Computed values

With r2SCAN meta-GGA, we obtain for Ga3Al4NAs6 (R3m) a formation enthalpy of -0.46 eV atom⁻¹.